Calculated properties

According to detailed balance with unit sticking on rev-vdW-DF2, Mo(C6H6)2 adsorbed on the Mo(110) surface (remark: this method missed its lab check on binding energies) has a log10 of the desorption rate constant in s⁻¹ (300 °C) of -1.6 and a log10 of the desorption rate constant in s⁻¹ (400 °C) of 1.0. At the ωB97M-V//ωB97X-D3(BJ) level, the gas-phase oxidative addition Rh(EtCp) + HBr → RhH(EtCp)Br (remark: this method missed its lab check on transition metals' reaction enthalpies) shows a reaction enthalpy at 298 K of -209.2 kJ/mol, a Gibbs energy of reaction at 100 °C and 1 bar of -148.1 kJ/mol, a Gibbs energy of reaction at 200 °C and 1 bar of -131.2 kJ/mol, a Gibbs energy of reaction at 300 °C and 1 bar of -114.3 kJ/mol and a Gibbs energy of reaction at 400 °C and 1 bar of -97.5 kJ/mol. At the ωB97M-V//r2SCAN+rVV10 level, the ligand transfer F* + Zn(CH3)2 → CH3* + ZnF(CH3), which hands CH3 to a top In atom (originally bonded to 6 F) on InF3(01-12) slab (lateral cell area of 1.17 nm²) (remark: not checked against measurements; the product has a lower form) shows a reaction energy (from the separated reactants to the separated products) of 0.90 eV and a desorption energy of the gaseous product of 2.21 eV. At the r2SCAN+rVV10 level, wurtzite ZnS with Mg on 41.7% of the cation sites (stress-free, one quasi-random Zn28Mg20S48 cell, uniform polarization reversal through the layered hexagonal structure) (remark: this method missed its lab check; real films switch at far lower fields) shows an intrinsic coercive field from the path's steepest slope (forward) of 28.7 MV/cm and an intrinsic coercive field from the path's steepest slope (backward) of 28.7 MV/cm. At the RPBE level, O diffusion along the coincidence interface of Ir(111) with TiN(001) (coincidence-site match of 16:11 surface cells, θ = 4.3°, TiN strain 3.6%, 0.3%) (remark: the same calculation in r2SCAN missed its lab check; an idealized interface) shows a segregation energy from its most stable site in bulk Ir (negative if bound) of -2.44 eV. According to G0W0@ωB97X-D3(BJ)//ωB97X-D3(BJ), gaseous B2Br4 (name: diboron tetrabromide) has a binding energy of occupied level 7 (counted from the highest, with levels of like energy grouped) of 15.8 eV and a binding energy of occupied level 8 (counted from the highest, with levels of like energy grouped) of 17.9 eV. At the transition-state theory on r2SCAN+rVV10 level, one Kr atom in Nb2O5 in non-crystalline form (at one cell's bottleneck, in a ring of 7 Nb and 7 O atoms, centred 1.97 Å from the nearest atom of the undisturbed glass, closest contact Kr to O 2.72 Å) (remark: not checked against measurements; a learned potential made the glass; bonds of the glass change; uncertain by an order of magnitude or more; a real film may be far more permeable) shows a log10 of the permeability in mol/(m s Pa) (that cell's, dilute gas, 25 °C) of -64.5, a log10 of the permeability in mol/(m s Pa) (that cell's, dilute gas, 200 °C) of -45.9 and a log10 of the permeability in mol/(m s Pa) (that cell's, dilute gas, 400 °C) of -36.5. At the ωB97M-V//ωB97X-D3(BJ) level, the gas-phase dissociative electron attachment e⁻ + Fe(C6H6)(C4H6) → Fe(C6H6)⁻ + 1,3-C4H6 (ligand: butadiene) (remark: not checked against measurements; the double hybrid and the other functionals disagree; a ground state's spin is unsure; spin-contaminated) shows a thermochemical threshold energy at 0 K of 1.87 eV. At the HSE06 on r2SCAN geometries level, Nb_Ge-doped rutile-type GeO2 (P42/mnm) at 6.25% Ge-site occupancy (2.2×10^21 cm^-3) (periodic dopants in the neutral charge state, lattice vectors of the r2SCAN-relaxed undoped host, spin-orbit effects omitted) (remark: not checked against measurements; one dopant per cell can't show mixed charge states) shows a number of free carriers per dopant in the host's bands of 0.00. At the optB86b-vdW on r2SCAN geometries level, an antimony interstitial defect (Sb_i) in Ta4N5 (space group I4/m, No. 87) (remark: not checked against measurements; a lower, disordered structure isn't counted; a lower resting form isn't counted; it pushes an atom of Ta off its site) shows a solution energy (against bulk Sb) of 6.78 eV. According to HSE06 ΔSCF on r2SCAN+rVV10 geometries, a surface O atom (bonded to 3 Zn, and to C of the adsorbate; 0.3 Å below the adsorbate-free surface's top heavy atom) beside intact adsorbed HCOOH on bare wurtzite ZnO(10-10) (coverage 0.75 per nm²) (remark: at best metastable, as a reacted form is lower) has a core-level O 1s binding energy (from the vacuum level of the adsorbate-free surface, calibrated to one measured line) of 536.69 eV and a core-level O 1s binding-energy shift (relative to the substrate's own line) of 1.32 eV. At the transition-state theory with Eckart tunneling on PW6B95-D3(BJ)//ωB97X-D3(BJ) level, the gas-phase abstraction Ir(CH3NC(CH3)NCH3)(CO)2 + CH3 → Ir(CH3NC(CH3)NCH2)(CO)2 + CH4 (Me-amd: N,N'-dimethylacetamidinate) (remark: not checked against measurements) shows a log10 of the rate constant in cm³ molecule⁻¹ s⁻¹ (100 °C, high-pressure limit) of -15.6, a log10 of the rate constant in cm³ molecule⁻¹ s⁻¹ (200 °C, high-pressure limit) of -15.1, a log10 of the rate constant in cm³ molecule⁻¹ s⁻¹ (300 °C, high-pressure limit) of -14.7 and a log10 of the rate constant in cm³ molecule⁻¹ s⁻¹ (400 °C, high-pressure limit) of -14.5. According to r2SCAN+rVV10, Mg substituting for Al at the coincidence interface of Al-terminated θ-CuAl2(001) with two sheets of graphene (one solute atom per 1.08 nm², matched at 3:20 surface cells, rotated by 15°, graphene strained by 3.5% and -0.4%) (remark: the same calculation in r2SCAN missed its lab check; an idealized interface, with no sites tried inside the graphene) has a Rice-Wang change in the work of separation per solute atom (negative if embrittling) (solute on the CuAl2 fracture surface) of 0.00 eV and a change in the work of separation per area (solute on the CuAl2 fracture surface) of 0.00 J/m². At the HSE06 hybrid DFT level, H interstitial in amorphous Ga-Zn-O (Ga:Zn = 1:2) (remark: a learned potential made the glass; the activation energy is too high, to judge by measurements) shows a standard deviation over samples of the long-range migration barrier from the deepest site (charge +1) of 0.15 eV. According to r2SCAN meta-GGA, Na migration by the vacancy mechanism in ZrC (space group Fm-3m) (on Zr's site, paired with a vacancy of Zr) has a Bader charge of Na (at the transition state) of 0.80 e, a magnetic moment of Na (at the transition state) of 0 μB, a relaxation volume (at the transition state) of 10.5 Å³ and a shortest Na-C distance (at the transition state) of 2.32 Å. At the LAK ΔSCF on r2SCAN geometries level, an O atom (neighbours Ga at 1.85 Å (which has 4 O), Zn at 1.95 Å (4 O), In at 2.14 Å (6 O); 2.57 Å from the defect) at interstitial H (charge -1; as H on metal; nearest metals In at 1.8 Å, Ga at 2.0 Å, Zn at 2.0 Å, Ga at 2.8 Å and Ga at 3.1 Å) in amorphous In-Ga-Zn oxide (In:Ga:Zn = 3:2:1) (remark: not checked against measurements; a learned potential made the glass; usually not the lowest form at this charge; without the cell's charged background, about 0.2 eV higher per unit of positive charge) shows a core-level O 1s binding-energy shift (relative to its element's mean in the defect-free film) of -0.37 eV. According to r2SCAN+rVV10, a CuInP2S6-type monolayer of AgAlP2Se6 (up-polarized, optimized from a polar initial structure) (remark: not checked against measurements; it has no polar well) has a thickness between its outer atomic planes of 3.40 Å and an electrostatic potential step (vacuum above minus below) of 0.001 V. According to r2SCAN meta-GGA, a dangling-bond center on nitrogen bonded to two silicon atoms in the interfacial region of SiO2 on Si3N4 (4.9 Å into the amorphous Si3N4 from interface 1, total charge +1, reaction: N-H → bare N + H on a nearby anion) (remark: one path at one site in one model; the products have a lower arrangement; not checked against measurements) has an energy of the final state relative to the neutral passivated site alone and a hole at the valence edge of amorphous Si3N4 of 1.84 eV. According to DFT (PBEsol), the band of the umbrella of CH3 bonded to N (2 modes per cell) at the reacting site after the step SiMe3* → SiMe2* + Me* (earlier: SiMe3(NMe2) dissociates at its bond to NMe2) on bare (111)-oriented Al (lateral cell size 1.1 nm²) (remark: not checked against measurements; the product may have lower forms) has an infrared intensity (per cell, field normal to the surface) of 0.1 km/mol. According to ωB97X-D3(BJ), the gas-phase silylation TS for SiBr4 + SiHCl3 → SiBr3SiCl3 + HBr (on the singlet potential energy surface) has a Si-Br distance (breaking bond) of 2.69 Å, a Si-Br Mayer bond order (breaking bond) of 0.56, a H-Si distance (breaking bond) of 1.76 Å, a H-Si Mayer bond order (breaking bond) of 0.32, a Si-Si distance (forming bond) of 2.67 Å and a Si-Si Mayer bond order (forming bond) of 0.48. According to rev-vdW-DF2, an adlayer of NH on Al/Cu-terminated η2-CuAl(001) (axes b < c < a) (1.23 nm² cell) (remark: not checked against measurements; the surface itself rearranges) has a mean formation energy per adsorbate (8.1 per nm², against NH3(g) and H2(g)) of -0.71 eV and a mean formation energy per adsorbate (9.7 per nm², against NH3(g) and H2(g)) of -0.67 eV. According to ωB97X-D3(BJ), the reactant complex (RC) of the protolysis WOCl4(g) + PH3(g) → WO(PH2)Cl3(g) + HCl(g) (multiplicity = 1) has a W-Cl distance (bond that the reaction breaks) of 2.30 Å, a W-Cl Mayer bond order (bond that the reaction breaks) of 1.06, a H-P distance (bond that the reaction breaks) of 1.41 Å, a H-P Mayer bond order (bond that the reaction breaks) of 0.96, a W-P distance (bond that the reaction forms) of 2.78 Å and a W-P Mayer bond order (bond that the reaction forms) of 0.45. According to HSE06 hybrid DFT, silicon dangling bond backed by one germanium, one oxygen and one silicon atom near the interface of HfO2/SiO2 on Si0.5Ge0.5(001) strained to the silicon lattice (0.4 Å into the Si0.5Ge0.5 from interface 4, the lower (001) face of Si0.5Ge0.5 against SiO2, total charge 0, reaction: Si• + H2O → Si-OH + H) (remark: one path at one site in one model; the molecule starts bonded to another atom; the released atom ends up bonded, not free; not checked against measurements) has an energy of the initial state relative to the neutral dangling bond alone and H2O in the gas of -1.17 eV. According to DD-r2SCAN, F on O's site in HfSiO4 (space group I41/amd) (net spin 1 μB at charge 0 and 0 μB at charge -1) (remark: one charge is never the lowest (negative U); such values missed their lab check) has a relaxation energy (charge 0, from the geometry of charge -1) of 1.98 eV, a Huang Rhys factor (charge 0, from the geometry of charge -1) of 41, an effective phonon energy (charge 0, along the 0/-1 configuration coordinate) of 44 meV, a relaxation energy (charge -1, from the geometry of charge 0) of 2.03 eV, a Huang Rhys factor (charge -1, from the geometry of charge 0) of 34 and an effective phonon energy (charge -1, along the 0/-1 configuration coordinate) of 56 meV.